Calculated properties

compound, system, functional, remark, E_ads of the molecule (negative = bound) [eV]
amorphous HfO2 with 6.7 × 10¹⁴ F atoms/cm², "(cyclopentadienyl)tris(dimethylamido)hafnium adsorbed, 1.19 nm² of surface per supercell", rev-vdW-DF2//r2SCAN+rVV10, not checked against measurements; one patch of a glass that a learned potential made; the slab has a lower form, -1.76